formula  symmetry  lab value  functional  enthalpy of formation [eV atom⁻¹]
Au<sub>4</sub>In<sub>4</sub>Sr  P4/nbm, #125  -  r²SCAN  -0.43
Co<sub>4</sub>MnP  P3m1, #156  -  r²SCAN  -0.17
Ca2Ir2PtSi  C2/m  -  r²SCAN  -0.83
OTi<sub>3</sub>  P6<sub>2</sub>22, #180  -  r²SCAN  -1.49
orthorhombic AgAlO<sub>2</sub>  -  -  r²SCAN  -2.10
BaO<sub>6</sub>Pb<sub>2</sub>Te  C2/m, #12  -  r2SCANh  -1.59
CRu<sub>3</sub>Ta  Pm-3m, #221  -  r²SCAN  -0.08
SrHgSn  P3m1  -  r²SCAN  -0.61
BaGe<sub>2</sub>Pd<sub>3</sub>  Imma, #74  -  r²SCAN  -0.65
antifluorite Rb<sub>2</sub>S  Fm-3m, #225  formation enthalpy = -83.2 kcal/mol (298 K)  r2SCAN+rVV10  -1.23
B<sub>2</sub>FeRe<sub>5</sub>  Amm2, #38  -  r²SCAN  -0.17
HgF2  I4/mcm  HgF2 (Fm-3m): formation enthalpy = -418 kJ/mol (298 K)  PBE  -1.23